When the 24 Zn atoms in amorphous InZnO_x (In/Zn = 2/1) (quenched structure 2, no defects) is calculated with DFT-r2SCAN (remark: not checked against measurements; a learned potential made the glass), the width (standard deviation) of the distribution of initial-state 1s shifts over zinc atoms is 0.28 eV, the lowest Zn 1s core-electron binding energy (CEBE) shift from the site average in the initial-state picture is -0.74 eV and the most positive initial-state Zn 1s chemical shift from the average binding energy of these zinc atoms is 0.52 eV.
We ran HSE06 ΔSCF on r2SCAN+rVV10 geometries on a Cl atom (bonded to B; one of 3 alike) of intact adsorbed BCl3 on amorphous Si3N4 with 4.3 NH2 and 4.3 NH per nm² (coverage 0.86 per nm²) (remark: its lab check passed, but had no case like this; one small patch, and a learned potential made the glass; the surface is metastable, as it has a lower form) and found that its binding energy Eb of the chlorine 2p3/2 level with respect to the vacuum level of the surface without adsorbates (calibrated to one measured line) is 202.84 eV.
We ran DFT-PBEsol on diffusion of the Al self-interstitial along the coincidence interface of IrAl(110) with Ta-terminated WC-type TaN(0001) (surface cell ratio 9:16, misorientation 5.9°, ε1 = -0.4% and ε2 = -4.2% in TaN) (remark: the same calculation in r2SCAN missed its lab check; an idealized interface) and found that its segregation energy relative to the same defect in bulk IrAl (negative = favourable) is -3.99 eV.
When a Zn atom (neighbours O at 1.93, 1.96 and 1.97 Å; nearest metal In at 3.07 Å; 1.89 Å from the defect) at an O vacancy (charge +1; the missing O was bonded to 2 In and 3 Zn; nearest metals Zn at 1.9 Å, In at 2.2 Å, Zn at 2.4 Å, Zn at 2.6 Å and In at 2.6 Å) in amorphous InZnO_x (In/Zn = 1/1) is calculated with DFT-r2SCAN (remark: a learned potential made the glass; it may ionize in a larger cell; this form is never the stable one in HSE06), the site-projected s spin magnetisation (PAW sphere) is 0.028 electrons, the np↑ − np↓ within the atomic PAW sphere is 0.039 electrons and the d spin density integrated over the atom's PAW sphere is 0.013 electrons.
We ran DFT-r2SCAN on the Ru_i defect in niobium nitride Nb4N3 in I4/mmm (remark: not checked against measurements) and found that its solution energy of Ru relative to bulk Ru is 5.26 eV.
We ran DFT-r2SCAN on interstitial S (S_i) diffusion in α-quartz silica in P3221 (path: the lowest for long-range travel along one line, charge 0) (remark: a rival form or path lies close; not checked against measurements) and found that its lowest principal component of the activation elastic dipole tensor, transition state minus the orientation average of the ground state (positive if the crystal expands) is -4.7 eV, its intermediate principal value of the saddle-point elastic dipole tensor relative to the orientation-averaged ground state (positive = expansive) is -2.6 eV and its largest principal value of the saddle-point elastic dipole tensor relative to the orientationally averaged ground-state dipole tensor (positive for lattice expansion) is 1.9 eV.
When the V_Ru–Ti_Ru complex in hcp ruthenium in P63/mmc (in the lowest-energy configuration along its migration path) is calculated with DFT-r2SCAN (remark: a rival form or path lies close; the same calculation in PBEsol missed its lab check), the relaxation volume is -2.1 Å³.
When the gas-phase dissociative ionization e⁻ + RuMeF3 → RuMeF2⁺ + F + 2 e⁻ is calculated with B2GP-PLYP-D3(BJ)//ωB97X-D3(BJ) (remark: not checked against measurements; a ground state's spin is unsure), the thermodynamic threshold energy at 0 K is 12.83 eV.
We ran PBE0-D3(BJ) on the gas-phase reaction Zn(NiPr2)2 → Zn(NiPr2) + NiPr2 (remark: not checked against measurements) and found that its BDE at 298 K is 294.9 kJ/mol and its reaction entropy at 298 K and 1 bar is 211 J/(mol K).
We ran LAK on r2SCAN geometries on an O atom (bonded to 3 In at 2.05 to 2.11 Å) in amorphous InGaZnO4 of low density (5.53 g/cm³) (defect-free, quenched sample 3) (remark: such values missed their lab check; a learned potential made the glass) and found that its ¹⁷O QCC (C_Q) is 4.54 MHz.
We ran ωB97M-V//PBE0-D3(BJ) on the gas-phase reaction SiMe3(iPr) → SiHMe3 + propene (remark: not checked against measurements) and found that its ΔH‡ (298 K), one step is 374.9 kJ/mol, its Gibbs free energy of activation at 298 K and 1 bar (one step) is 375 kJ/mol, its Gibbs free energy of activation at 500 K and 1 bar (one step) is 375 kJ/mol and its Gibbs free energy of activation at 700 K and 1 bar (one step) is 377 kJ/mol.
We ran LAK on r2SCAN geometries on an O atom (bonded to 1 In and 3 Zn; 3.82 Å from the defect) at interstitial H (charge +1; as a hydroxyl; nearest metals Zn at 2.3 Å, Zn at 2.5 Å, Zn at 2.5 Å, In at 2.6 Å and Ga at 2.7 Å) in amorphous oxide with a metal composition of In:Ga:Zn = 1:1:4 (remark: such values missed their lab check; a learned potential made the glass) and found that its ¹⁷O QCC (C_Q) is 2.48 MHz.
We ran DFT (LDA) on wz-GaN with a cation-site B concentration of 16.7% ((0001) film, biaxial strain ε = -1%, one Ga40B8N48 quasirandom cell, no domain walls) (remark: not checked against measurements) and found that its piezoelectric stress constant e31 is -0.56 C m⁻², its piezoelectric stress constant e15 is -0.33 C m⁻² and its effective piezoelectric stress coefficient e31,f of a clamped film is -0.47 C m⁻².
We ran a collision-limit estimate on PBE0-D3(BJ) on the gas-phase reaction Hf(SiH3)(NMe2)3 → Hf(NMe2)3 + SiH3 (remark: not checked against measurements) and found that its log₁₀ of the upper-bound high-pressure-limit rate coefficient in s⁻¹ at 200 °C is -13.9, its log₁₀ of the upper-bound high-pressure-limit rate coefficient in s⁻¹ at 300 °C is -8.2 and its log₁₀ of the upper-bound high-pressure-limit rate coefficient in s⁻¹ at 400 °C is -4.3.
When F replacing O in the TiN(001)/m-HfO2(010)/TiN(001) stack with 7.5 additional O per square nanometre (1.6 Å from the outermost atomic plane of the electrode at interface 1, coordinated by 1 Hf and 1 Ti, 9.4×10¹³ cm⁻²) is calculated with DFT-HSE06 (remark: one site in one model; not checked against measurements), the defect formation energy at the electrode Fermi level, referenced to F2 and O2 molecules is -1.12 eV.
We ran r2SCAN on HSE06 geometries on the V_Al defect in theta-alumina (charge -2, spin 1/2, on the Al site with 4 O at a mean 1.77 Å, about Cs symmetry, nucleus: O with 2 Al at 1.89 to 1.90 Å, with the most spin) and found that its oxygen-17 quadrupole coupling constant (QCC) is -14.7 MHz and its site spin magnetisation (Voronoi-cell integration) is 0.858 electrons.
We ran DFT-HSE06 on a Ga dangling bond (backed by three N) near the interface of SiO2 on the polar faces of Al0.25Ga0.75N (0.6 Å into the Al0.25Ga0.75N from interface 1, the metal face, (0001), of Al0.25Ga0.75N against SiO2) (remark: one site in one model) and found that its M_tot (spin) for charge state +1 is 0.00 μ_B, its nearest-neighbor distance of the Ga atom, to N, charge state +1 is 1.867 Å and its net atomic charge on the Ga atom from IAO population analysis, charge state +1 is 0.97 e.
We ran a collision-limit estimate on CCSD(T)//PBE0-D3(BJ) on the gas-phase reaction TiF(OMe)3 → TiF(OMe)2 + OMe (remark: not checked against measurements) and found that its log₁₀ of the upper-bound high-pressure-limit rate coefficient in s⁻¹ at 200 °C is -24.6, its log₁₀ of the upper-bound high-pressure-limit rate coefficient in s⁻¹ at 300 °C is -16.8 and its log₁₀ of the upper-bound high-pressure-limit rate coefficient in s⁻¹ at 400 °C is -11.3.
We ran RPBE on the Zn_Pt defect in fcc platinum (remark: the same calculation in PBEsol missed its lab check) and found that its relaxation volume is -1.6 Å³, its strain derivative of the formation energy under tensile biaxial strain in the (111) plane is 18 meV/% and its ∂E_form/∂ε for [100] uniaxial loading with free lateral relaxation, tensile strain positive is 4 meV/%.
We ran ωB97M-V//r2SCAN+rVV10 on Hf(OEt)4 adsorbed on Si0.5Ge0.5(100)-(2×1), with one H on each dimer atom (molecular adsorbate, areal density 0.41 nm⁻²) (remark: not checked against measurements; one random arrangement of the alloy; counts from the monomer, though the vapour can be largely dimers; at best metastable, as a reacted form is lower in r2SCAN+rVV10) and found that its E_ads (negative for stable adsorption) is -0.83 eV.
When the reaction aniline → C6H6N* + H* (by C-H scission, on the surface's metal atoms) on Mo(110), with half a layer of O in threefold hollows (2×1) (1.12 nm² cell, gas at 10 Pa) is calculated with transition-state theory on r2SCAN+rVV10 (remark: this method missed its lab check on sticking probabilities; assumes that the H is carried off; with estimated vibrations), the log₁₀ of the net reaction rate per surface site (s⁻¹) at 150 °C, side reactions ignored is -0.3, the log₁₀ of the net reaction rate per surface site (s⁻¹) at 250 °C, side reactions ignored is 0.7, the log₁₀ of the net reaction rate per surface site (s⁻¹) at 350 °C, side reactions ignored is 0.4 and the log₁₀ of the net reaction rate per surface site (s⁻¹) at 450 °C, side reactions ignored is 0.2.
When rearranged O2CH⁺ → HCO⁺ + O (gas phase) (parent molecule: the neutral radical of the formato ligand) is calculated with ωB97M-V//ωB97X-D3(BJ) (remark: not checked against measurements), the ΔE of dissociation at 0 K is 5.02 eV.
We ran RPA+rSE@PBEsol//r2SCAN+rVV10 on aniline adsorbed on fluorinated monoclinic HfO2(001), with 7.6 bridging F per nm² (coverage 0.95 per nm², intact) (remark: not checked against measurements; one of several forms of this termination; the surface is metastable, as it has a lower form) and found that its E_ads (negative for stable adsorption) is -1.63 eV.
We ran r2SCAN-D4//ωB97X-D3(BJ) on the polar dissociation of an isolated BH(NH2) molecule to B(NH2)⁺ and H⁻ by electron impact (remark: not checked against measurements) and found that its thermodynamic threshold energy at 0 K is 11.23 eV.
We ran DFT (LDA) on Gd,F-codoped polar orthorhombic ZrO2 (Pca2₁) with Gd on 3.12% of cation sites and F on 1.56% of anion sites (stress-free, Zr31GdO63F SQS supercell, one configuration) and found that its average clamped static dielectric constant is 24.4, its κ along the long axis a (static, fixed strain) is 21.1, its strain-clamped static dielectric constant εbb is 26.5 and its low-frequency dielectric constant along [001], the polar axis, at constant strain is 25.6.
We ran ωB97M-V//ωB97X-D3(BJ) on the pre-reaction complex of the gas-phase ligand exchange AlCl3 + Al(C2H5)3 → Al(C2H5)Cl2 + Al(C2H5)2Cl (S = 0) (remark: not checked against measurements) and found that its relative enthalpy at 298 K (vs. separated reactants) is -55.8 kJ/mol.
We ran LAK on r2SCAN geometries on InGaZnO4:Lu (R3m) at a doping concentration of 7.7×10²⁰ cm⁻³ (6.25% of Zn replaced) (gallium and zinc occupying different crystal layers, neutral dopant superlattice, r2SCAN cell parameters of the undoped host, SOC excluded) (remark: not checked against measurements) and found that its relative band velocity at EF (doped/undoped, with the dopant-array band-folding correction) is 0.99, its unfolded-band spectral weight at kF is 99 %, its Lu-derived fraction of the band at the Fermi level EF is 0.6 % and its band weight on replaced host atom (undoped, at FS) is 0.5 %.
When an ordered monolayer of the phosphonic acid C8H19O3P (R-PO(OH)2 → RPO3H* + H*, R = octyl, H* on a surface anion) on ZrO2(-111) (monoclinic, clean surface) (2.25 × 10¹⁴ molecules/cm², 1 per cell) is calculated with r2SCAN+rVV10 on rev-vdW-DF2 geometries (remark: not checked against measurements; protons moved, so the layer isn't quite the equation's product), the energy change per molecule on reaction of the gas with the uncoated surface (negative if energy is released) is -4.24 eV.
When gaseous IrF5 is calculated with ωB97M(2)//PBE0-D3(BJ), the energy of the quintet relative to the triplet is 34.9 kJ/mol and the energy of the BS singlet above the triplet is 27.0 kJ/mol.
When the Be_In defect in bixbyite indium oxide (Be_In with charge -1, C2 host site, relaxed off-site configuration, phonon scattering by free carriers ignored) is calculated with HSE06 (partly with r2SCAN force constants) + T-matrix and Boltzmann transport (remark: the same calculation in r2SCAN missed its lab check on dopants that give free carriers; the defect's scattering is probably a little low), the κ_lat(300 K) at a defect concentration of 1×10¹⁷ cm⁻³ is 12.8 W m⁻¹ K⁻¹, the phonon heat conductivity for 1 × 10¹⁸ defects per cubic centimetre at 300 K is 12.7 W m⁻¹ K⁻¹, the lattice thermal conductivity at 300 K for a defect concentration of 1 × 10¹⁹ cm⁻³ is 12.5 W m⁻¹ K⁻¹, the lattice thermal conductivity κL (300 K, 1e20 defects/cm³) is 10.9 W m⁻¹ K⁻¹ and the phonon heat conductivity for 1 × 10²¹ defects per cubic centimeter at 300 K is 6.64 W m⁻¹ K⁻¹.
We ran DFT-r2SCAN on a free-standing 1.14 nm diameter [2-1-10] nanowire of TaN in P-6m2 (28 atoms per repeat, as Ta14N14, 300 K, current along the wire) (remark: not checked against measurements; magnetic here, unlike the bulk, perhaps spuriously) and found that its G_ball is 4.99 G₀, its ballistic conductance per unit area is 0.376 ×10¹⁵ S/m², its ballistic conductance per unit area normalised by its bulk value is 10.5, its σ/σ_bulk in the constant relaxation time approximation with τ = τ_bulk is 13.3 and its relative contribution of the majority spin channel to the total ballistic conductance is 50 %.
When reacted MoO2Cl2 (split into Cl2MoO (on N) and O (on Si)) on Si(100)-(2×1) with every dimer capped by one NH2 and one H, the NH2 groups aligned on one side of the row (θ = 0.85 nm⁻²) is calculated with r2SCAN on r2SCAN+rVV10 geometries (remark: other products may be lower), the change in vacuum level on adsorption (after minus before) is 1.57 eV.